Compound  Space group  System  Functional  Result
Cu2HgIn2S5  Cm  -  HISS  calculated E_gap 1.22 eV
ordered PtS0.25Se0.5Te1.25  P3m1, trigonal  -  rVV10  mean density of states in a window of roughly ±0.4 eV centred on E_F 0.389 states/eV per atom
Ca5Ag3  Fmmm, orthorhombic  neutral V_Ag center (10-fold site), 32-atom cell  GGA-PBEsol  mean density of states in a window of roughly ±0.4 eV centred on E_F 0.726 states/eV per atom
Ca2RhF8  C2/m  (001) surface, 8.5 Å film  HSE12s  calculated E_gap 3.01 eV